Simulation summary

[HSE06] strontium manganese pyrophosphate [No. 14]: calculated minimum vertical gap between the valence and conduction bands = 5.44 eV
[r2SCAN+rVV10] NaBa₄Bi₃O [No. 140]: calculated minimum vertical gap between the valence and conduction bands = 0.96 eV, bandgap calculated with spin–orbit coupling (SOC) = 0.46 eV
[HSE06] Rb₂(AsF₆)Br [No. 12]: calculated minimum vertical gap between the valence and conduction bands = 4.46 eV, bandgap calculated with spin–orbit coupling (SOC) = 4.29 eV
[HSE06] KNaP₃ [No. 69]: calculated minimum vertical gap between the valence and conduction bands = 1.26 eV, bandgap calculated with spin–orbit coupling (SOC) = 0.98 eV
[r2SCAN+rVV10] CsMgAsCl₆ [No. 149]: calculated minimum vertical gap between the valence and conduction bands = 3.93 eV
[HSE06] CsMn2P6O18 [P-1]: calculated minimum vertical gap between the valence and conduction bands = 1.73 eV
[HSE06] SrPuH₂Cl₈ [No. 12]: calculated minimum vertical gap between the valence and conduction bands = 2.65 eV
[HSE06] Li₂(O₂)Br₂ [No. 12]: calculated minimum vertical gap between the valence and conduction bands = 3.40 eV
[GW (G0W0 from r2SCAN)] Sr₃GeN₃ [No. 148]: calculated minimum vertical gap between the valence and conduction bands = 1.23 eV, quasiparticle residue at the top of the valence band = 0.73, renormalisation factor Z at the conduction-band minimum = 0.74, bandgap calculated with spin–orbit coupling (SOC) = 0.94 eV, calculated minimum vertical band gap in the presence of SOC = 1.23 eV
[HSE06] MgCd₂WO₆ [No. 14]: calculated minimum vertical gap between the valence and conduction bands = 4.17 eV, bandgap calculated with spin–orbit coupling (SOC) = 3.98 eV, calculated minimum vertical band gap in the presence of SOC = 4.12 eV
[HSE06] Na₆VF₁₂ [No. 2]: calculated minimum vertical gap between the valence and conduction bands = 2.48 eV
[HSE06] Ba3CaIrO6 [R-3c]: calculated minimum vertical gap between the valence and conduction bands = 1.41 eV